Calculated properties

compound & space group & method & result \\
\hline
Y2MoO4(SeO3)2 & P-1 & r2SCAN meta-GGA & Vzz(Mo) 8.71 ×10²¹ V/m²; Mo-site field-gradient asymmetry parameter 0.50; magnitude of the Mo quadrupole coupling constant 4.64 MHz; highest Mo NQR frequency 1.33 MHz \\
Ca2H3Br & P-3m1 & r2SCAN meta-GGA & Vzz(Ca) 1.74 ×10²¹ V/m²; Ca-site field-gradient asymmetry parameter 0.00; magnitude of the Ca quadrupole coupling constant 1.72 MHz; highest Ca NQR frequency 0.368 MHz; Vzz(Br) 5.47 ×10²¹ V/m²; Br-site field-gradient asymmetry parameter 0.00 \\
Mg15In intermetallic & P-6m2 & r2SCAN meta-GGA & Vzz(In) 0.77 ×10²¹ V/m²; In-site field-gradient asymmetry parameter 0.00; magnitude of the In quadrupole coupling constant 14.4 MHz; highest In NQR frequency 2.40 MHz \\
cesium praseodymium neptunium sulfide Cs3Pr3NpS8 & R-3m & r²SCAN+rVV10 & Vzz(Cs) -13.4 ×10²¹ V/m²; Cs-site field-gradient asymmetry parameter 0.35; magnitude of the Cs quadrupole coupling constant 1.11 MHz; highest Cs NQR frequency 0.235 MHz \\
La8InAl2 intermetallic & Immm & r2SCAN meta-GGA & Vzz(In) -5.63 ×10²¹ V/m²; In-site field-gradient asymmetry parameter 0.44; magnitude of the In quadrupole coupling constant 105 MHz; highest In NQR frequency 17.2 MHz; Vzz(Al) 1.26 ×10²¹ V/m²; Al-site field-gradient asymmetry parameter 0.41 \\
C12H16FeN6O2S2 & P-1 & r²SCAN+rVV10 & Vzz(Fe) 5.79 ×10²¹ V/m²; Fe-site field-gradient asymmetry parameter 0.41; Vzz(O) -14.0 ×10²¹ V/m²; O-site field-gradient asymmetry parameter 0.53; magnitude of the O quadrupole coupling constant 8.64 MHz; highest O NQR frequency 2.47 MHz \\
AgCoTe2 & R-3m & r²SCAN+rVV10 & Vzz(Te) 6.81 ×10²¹ V/m²; Te-site field-gradient asymmetry parameter 0.00 \\
La6As3P2Se & C2/m & r²SCAN+rVV10 & Vzz(P) -0.25 ×10²¹ V/m²; P-site field-gradient asymmetry parameter 0.72; Vzz(Se) 0.95 ×10²¹ V/m²; Se-site field-gradient asymmetry parameter 0.97 \\